Simulation summary

Pt (Fm-3m), under (110)[1-10] shear, all other stress components relaxed / r2SCAN meta-GGA (remark: a lower, probably false magnetic state was set aside; past the first instability in r2SCAN) / strain normal to the shear plane at 21% shear strain -3.6 % / strain normal to the shear plane at 22.8% shear strain -4.1 % / strain normal to the shear plane at 24.5% shear strain -4.6 %
Ru (P6_3/mmc), under (10-11)[-12-10] shear, all other stress components relaxed / r2SCAN meta-GGA (remark: past the first instability in r2SCAN) / strain normal to the shear plane at 14% shear strain 1.4 % / strain normal to the shear plane at 17.5% shear strain 2.2 % / strain normal to the shear plane at 18.8% shear strain 2.5 % / strain normal to the shear plane at 21% shear strain 3.1 % / strain normal to the shear plane at 24.5% shear strain 6.3 %
GaAs (F-43m), ordered alloy with Ge on 1 of 8 Ga sites, neutral Ga7GeAs8 cell of symmetry F-43m, in shear on (111) along [11-2], other stresses relaxed / r2SCAN meta-GGA / strain normal to the shear plane at 1.4% shear strain 0.0 % / strain normal to the shear plane at 3.5% shear strain 0.1 % / strain normal to the shear plane at 7% shear strain 0.5 % / strain normal to the shear plane at 10.5% shear strain 0.7 % / strain normal to the shear plane at 14% shear strain 0.8 % / strain normal to the shear plane at 17.5% shear strain 0.7 %
intermetallic CuBe (Pm-3m), under (110)[1-11] shear, all other stress components relaxed / r2SCAN meta-GGA / strain normal to the shear plane at 1.4% shear strain 0.0 % / strain normal to the shear plane at 3.5% shear strain 0.2 % / strain normal to the shear plane at 7% shear strain 0.5 % / strain normal to the shear plane at 10.5% shear strain 1.0 % / strain normal to the shear plane at 12.2% shear strain 1.4 % / strain normal to the shear plane at 14% shear strain 1.8 %
ZnTe (F-43m), in shear on (111) along [1-10], other stresses relaxed / r2SCAN meta-GGA / strain normal to the shear plane at 21% shear strain 0.1 % / strain normal to the shear plane at 24.5% shear strain -0.1 % / strain normal to the shear plane at 28% shear strain -0.3 % / strain normal to the shear plane at 31.5% shear strain -0.6 % / strain normal to the shear plane at 35% shear strain -0.9 % / strain normal to the shear plane at 38.5% shear strain -1.2 %
Co (P63/mmc), under a constant hydrostatic pressure of 8 GPa, in shear on (0001) along [1-100], other stresses relaxed, stress and strain counted from the hydrostatic state / DFT (PBEsol) / strain normal to the shear plane at 14% shear strain 0.6 %
strontium fluoride (SrF2) (Fm-3m), fluorite structure, (001)[100] shear, other stress components relaxed / r2SCAN meta-GGA / strain normal to the shear plane at 21% shear strain 1.1 % / strain normal to the shear plane at 24.5% shear strain 1.7 %
indium arsenide (InAs) (F-43m), under (111)[11-2] shear, all other stress components relaxed / r2SCAN meta-GGA / strain normal to the shear plane at 42% shear strain -2.4 %
indium phosphide (InP) (F-43m), periodically ordered alloy containing 1 As_P per 8 P lattice sites, charge-neutral In8P7As cell with F-43m symmetry, sheared on the (111) plane in the [11-2] direction, remaining stresses relaxed to zero / r2SCAN meta-GGA / strain normal to the shear plane at 21% shear strain -0.4 % / strain normal to the shear plane at 24.5% shear strain -0.6 % / strain normal to the shear plane at 28% shear strain -0.9 % / strain normal to the shear plane at 31.5% shear strain -1.2 % / strain normal to the shear plane at 35% shear strain -1.6 % / strain normal to the shear plane at 38.5% shear strain -2.0 %
Zr (P63/mmc), in shear on (10-10) along [-12-10], other stresses relaxed / r2SCAN meta-GGA / strain normal to the shear plane at 8.8% shear strain 1.2 % / strain normal to the shear plane at 9.6% shear strain 1.7 % / strain normal to the shear plane at 10.5% shear strain 2.3 % / strain normal to the shear plane at 14% shear strain 4.1 %
tungsten selenide (WSe2) (P6_3/mmc), 2H polytype, pure shear stress on the (0001) plane in the [2-1-10] direction / r²SCAN+rVV10 / strain normal to the shear plane at 8.8% shear strain 1.5 % / strain normal to the shear plane at 10.5% shear strain 1.8 %
CuZn (Pm-3m), in shear on (110) along [1-11], other stresses relaxed / r2SCAN meta-GGA / strain normal to the shear plane at 7% shear strain 0.8 %